DFT results

* Sc4O5 (I4/m), (110) surface, ending in half a plane of O over Sc and O: r²SCAN E_vac − EF 3.00 eV
* ordered Hf0.5Zr0.5O2 (Pc), Al–F defect pair (AlHf–FO), alloy in an ordered configuration: HSE total magnetization for charge state q = +1 1 Bohr magnetons, total magnetization for charge state q = 0 0 Bohr magnetons, total magnetization for charge state q = -1 1 Bohr magnetons, total magnetization for charge state q = -2 0 Bohr magnetons